Simulation summary

crystal	theory	remark	minimum Ru-Ru bond length between adsorbate and surface [Å]	nearest-neighbour Ru_ads–Al_surf distance [Å]	nearest-neighbour P_ads–Ru_surf distance [Å]	nearest-neighbour H_ads–Ru_surf distance [Å]	r_max(F–P), adsorbate-internal bonds [Å]	intra-adsorbate Ru–F bond length [Å]
adsorbed RuH(PF3) on Al/Ru-terminated RuAl(110)	rev-vdW-DF2	a ligand is bound by another atom than usual	2.31	2.44	2.15	1.81	1.72	2.27